RPBE on r2SCAN geometries run on Pd2Si [P-62m], dissolved Cu, rich limits set by the pure elements or spontaneous vacancies, ignoring other compounds (remark: not checked against measurements; this route is in doubt) finished: equilibrium activation energy of diffusion as an interstitial, from its most stable site (Pd-rich) = 2.47 eV, equilibrium activation energy of diffusion as an interstitial, from its most stable site (Si-rich) = 2.08 eV
PBEsol on r2SCAN geometries run on tantalum nitride TaN [P-62m], Mg dissolved, chemical-potential range limited by precipitation of the pure elements or by vacancies forming spontaneously, without other compounds as competing phases (remark: not checked against measurements; may not be converged with the cell's size; this route is in doubt) finished: equilibrium activation energy of diffusion as an interstitial, from its most stable site (Ta-rich) = 9.65 eV, equilibrium activation energy of diffusion as an interstitial, from its most stable site (N-rich) = 12.34 eV
RPBE on r2SCAN geometries run on cobalt silicide CoSi₂ [Fm-3m], Rh dissolved, chemical-potential range limited by precipitation of the pure elements or by vacancies forming spontaneously, without other compounds as competing phases (remark: not checked against measurements) finished: equilibrium activation energy of diffusion as an interstitial, from its most stable site (Co-rich) = 2.39 eV, equilibrium activation energy of diffusion as an interstitial, from its most stable site (Si-rich) = 2.99 eV
RPBE on r2SCAN geometries run on NiSi2 [Fm-3m], dissolved Zn, rich limits set by the pure elements or spontaneous vacancies, ignoring other compounds (remark: not checked against measurements) finished: equilibrium activation energy of diffusion as an interstitial, from its most stable site (Ni-rich) = 4.98 eV, equilibrium activation energy of diffusion as an interstitial, from its most stable site (Si-rich) = 4.51 eV
optB86b-vdW on r2SCAN geometries run on molybdenum nitride MoN [Pnma], In dissolved, chemical-potential range limited by precipitation of the pure elements or by vacancies forming spontaneously, without other compounds as competing phases (remark: not checked against measurements; the perfect host can distort, which makes this less sure; this route is in doubt) finished: equilibrium activation energy of diffusion as an interstitial, from its most stable site (Mo-rich) = 10.40 eV, equilibrium activation energy of diffusion as an interstitial, from its most stable site (N-rich) = 11.47 eV
PBEsol on r2SCAN geometries run on Nb [Im-3m], Pd dissolved (remark: the same calculation in r2SCAN missed its lab check) finished: equilibrium activation energy of diffusion as an interstitial, from its most stable site = 3.82 eV
PBEsol on r2SCAN geometries run on hafnium nitride HfN [Fm-3m], Be dissolved, chemical-potential range limited by precipitation of the pure elements or by vacancies forming spontaneously, without other compounds as competing phases (remark: not checked against measurements) finished: equilibrium activation energy of diffusion as an interstitial, from its most stable site (Hf-rich) = 5.23 eV, equilibrium activation energy of diffusion as an interstitial, from its most stable site (N-rich) = 6.15 eV
optB86b-vdW on r2SCAN geometries run on TaSi2 [P6222], dissolved Cr, rich limits set by the pure elements or spontaneous vacancies, ignoring other compounds (remark: not checked against measurements; this route is in doubt) finished: equilibrium activation energy of diffusion as an interstitial, from its most stable site (Ta-rich) = 3.57 eV, equilibrium activation energy of diffusion as an interstitial, from its most stable site (Si-rich) = 4.91 eV
optB86b-vdW on r2SCAN geometries run on RuSi [Pm-3m], dissolved Sb, rich limits set by the pure elements or spontaneous vacancies, ignoring other compounds (remark: not checked against measurements) finished: equilibrium activation energy of diffusion as an interstitial, from its most stable site (Ru-rich) = 8.62 eV, equilibrium activation energy of diffusion as an interstitial, from its most stable site (Si-rich) = 8.02 eV
PBEsol on r2SCAN geometries run on molybdenum carbide Mo₂C [Pbcn], Ti dissolved, chemical-potential range limited by precipitation of the pure elements or by vacancies forming spontaneously, without other compounds as competing phases (remark: not checked against measurements) finished: equilibrium activation energy of diffusion as an interstitial, from its most stable site (Mo-rich) = 6.50 eV, equilibrium activation energy of diffusion as an interstitial, from its most stable site (C-rich) = 6.81 eV
RPBE on r2SCAN geometries run on tungsten nitride WN [Pm-3m], Zr dissolved, chemical-potential range limited by precipitation of the pure elements or by vacancies forming spontaneously, without other compounds as competing phases (remark: not checked against measurements; this route is in doubt) finished: equilibrium activation energy of diffusion as an interstitial, from its most stable site (W-rich) = 6.14 eV, equilibrium activation energy of diffusion as an interstitial, from its most stable site (N-rich) = 6.44 eV
optB86b-vdW on r2SCAN geometries run on iridium oxide IrO₂ [P4₂/mnm], Ta dissolved, chemical-potential range limited by precipitation of the pure elements or by vacancies forming spontaneously, without other compounds as competing phases (remark: not checked against measurements; this route is in doubt) finished: equilibrium activation energy of diffusion as an interstitial, from its most stable site (Ir-rich) = 6.94 eV, equilibrium activation energy of diffusion as an interstitial, from its most stable site (O-rich) = 9.78 eV
DFT-r2SCAN run on zirconium boride ZrB₂ [P6/mmm], Mn dissolved, chemical-potential range limited by precipitation of the pure elements or by vacancies forming spontaneously, without other compounds as competing phases (remark: not checked against measurements; may not be converged with the cell's size; this route is in doubt) finished: equilibrium activation energy of diffusion as an interstitial, from its most stable site (Zr-rich) = 6.59 eV, equilibrium activation energy of diffusion as an interstitial, from its most stable site (B-rich) = 9.79 eV